{"formula": "CaPS3", "sg": "No. 148", "case": "isolated sheet, 4 layers", "xc": "HSE06+D3", "ionization potential [eV]": 7.51}
{"formula": "B2 TiRu", "sg": "Pm-3m", "case": "Zn substituting for Ru, 1 in 16", "xc": "optB88-vdW", "density of states within about 0.4 eV of the Fermi level [states/eV per atom]": 0.386}
{"formula": "ZrRuIn", "sg": "No. 63", "xc": "r2SCAN meta-GGA", "density of states within about 0.2 eV of the Fermi level [states/eV per atom]": 0.651}
{"formula": "HfPdCu(110) surface", "sg": "No. 107", "case": "9.5 Å film", "xc": "HSEsol", "calculated band gap [eV]": 0.00}
{"formula": "ZnCr2Te4", "sg": "No. 227", "case": "neutral Te vacancy (V_Te), 28-atom cell", "xc": "DFT (PBEsol)", "density of states within about 0.4 eV of the Fermi level [states/eV per atom]": 0.296, "spin polarisation near the Fermi level [%]": 56.05, "net spin moment of the cell [μB]": 25.41, "largest spin moment on one atom [μB]": 3.313}
{"formula": "rock-salt zinc monoxide", "case": "Sc incorporated on the Zn sublattice (Sc_Zn), 1 in 27", "xc": "r2SCAN meta-GGA", "lattice constant a [Å]": 4.290, "mean distance from the doped site to its 6 nearest neighbours [Å]": 2.121, "change in volume per atom [%]": 1.608}
{"formula": "RaAs2O6(10-11) surface", "sg": "No. 162", "case": "3.5 Å film", "xc": "BEEF-vdW", "electron affinity [eV]": 3.34}
{"formula": "Nb2W4C3N3", "sg": "No. 156", "case": "Ta incorporated on the Nb sublattice (Ta_Nb) (next to 6 C), 25% Ta", "xc": "PBEsol+DMFT", "largest lasting moment of a d shell in the paramagnet [μB]": 0.100, "largest instantaneous moment of a d shell [μB]": 1.653}
{"formula": "Ag3Cu4(010) surface", "sg": "No. 8", "case": "6.9 Å film", "xc": "r2SCAN meta-GGA", "density of states within about 0.2 eV of the Fermi level [states/eV per atom]": 0.300}
{"formula": "Fr2GeP2", "sg": "No. 72", "xc": "HSEsol", "bulk modulus [GPa]": 20}
{"formula": "bcc gold", "case": "substitutional Be impurity (Be_Au), 1 in 32", "xc": "r2SCAN meta-GGA", "substitution energy [eV]": 0.36}
{"formula": "MgBi2O6", "sg": "No. 136", "case": "Ag incorporated on the Bi sublattice (Ag_Bi), 1 in 8", "xc": "mBEEF", "calculated gap between filled and empty levels [eV]": 0.096}